First-principles data

Q: What does r2SCAN meta-GGA give for CoNiAs (Cmcm)?
A: The volume is 12.2 Å³/atom.

Q: What does r2SCAN+U+rVV10 give for Cr3O8 (C2/m)?
A: The largest atomic moment is 1.63 μB, the magnetisation is 0.00 T and the lead of parallel spins over the best other order is -2 meV per magnetic atom.

Task: estimate the r2SCAN meta-GGA result for YCoZn4 (#160).
Answer: shear modulus 36.4 GPa and Young's modulus 96.6 GPa

Q: What does rev-vdW-DF2 give for CuNb2Br2F12 (#2)?
A: The volume is 16.9 Å³/atom.